When bis(ethylcyclopentadienyl)ruthenium adsorbed on a full inhibitor layer of pyridine (bound by pyridine → C5H4N* + ½ H2; 4.7 per nm²), less one molecule per cell, on bare Cu(111) slab (1.48 nm² supercell) is calculated with transition-state theory on r2SCAN+rVV10 (remark: not checked against measurements; with estimated vibrations), the activation energy of non-dissociative desorption at 250 °C (Arrhenius) is 0.79 eV, the log10 of the pre-exponential for desorption of the adsorbed molecule without reaction, in s⁻¹, at 250 °C is 18.2, the log10 k_des (k_des in s⁻¹) for desorption of the intact molecule at 150 °C is 8.9, the log10 k_des (k_des in s⁻¹) for desorption of the intact molecule at 250 °C is 10.7 and the log10 k_des (k_des in s⁻¹) for desorption of the intact molecule at 350 °C is 11.9.
When methoxo(methyl)bis(methylcyclopentadienyl)hafnium adsorbed on a full inhibitor layer of bis(dimethylamino)dimethylsilane (bound by SiMe2(NMe2)2 → SiC6H17N2* + ½ H2; 1.9 per nm²), less one molecule per cell, on bare Ru(0001) slab (1.57 nm² supercell) is calculated with transition-state theory on optB88-vdW//r2SCAN+rVV10 (remark: not checked against measurements; with estimated vibrations), the activation energy of non-dissociative desorption at 250 °C (Arrhenius) is 1.45 eV, the log10 k_des (k_des in s⁻¹) for desorption of the intact molecule at 150 °C is 4.1, the log10 k_des (k_des in s⁻¹) for desorption of the intact molecule at 250 °C is 7.4 and the log10 k_des (k_des in s⁻¹) for desorption of the intact molecule at 350 °C is 9.7.
When (dimethylamino)trimethylsilane adsorbed on Cu2O(100) with 5.6×10¹⁴ cm⁻² bridging OH (copper native oxide model) (1.43 nm² supercell) is calculated with transition-state theory on optB88-vdW//r2SCAN+rVV10 (remark: not checked against measurements), the activation energy of non-dissociative desorption at 250 °C (Arrhenius) is 0.95 eV, the log10 k_des (k_des in s⁻¹) for desorption of the intact molecule at 150 °C is 6.4, the log10 k_des (k_des in s⁻¹) for desorption of the intact molecule at 250 °C is 8.6, the log10 k_des (k_des in s⁻¹) for desorption of the intact molecule at 350 °C is 10.1 and the log10 k_des (k_des in s⁻¹) for desorption of the intact molecule at 450 °C is 11.1.
We ran transition-state theory on r2SCAN+rVV10 on 1-hexyne adsorbed on methylated a-SiO2 (SiOCH model) with 2.8 Si-CH3 and 1.4 OH per nm² (1.45 nm² supercell) (remark: not checked against measurements; one patch of a glass that a learned potential made; the slab may have a lower form) and found that its activation energy of non-dissociative desorption at 250 °C (Arrhenius) is 0.66 eV, its log10 of the pre-exponential for desorption of the adsorbed molecule without reaction, in s⁻¹, at 250 °C is 17.2, its log10 k_des (k_des in s⁻¹) for desorption of the intact molecule at 150 °C is 9.2, its log10 k_des (k_des in s⁻¹) for desorption of the intact molecule at 250 °C is 10.8, its log10 k_des (k_des in s⁻¹) for desorption of the intact molecule at 350 °C is 11.8 and its log10 k_des (k_des in s⁻¹) for desorption of the intact molecule at 450 °C is 12.5.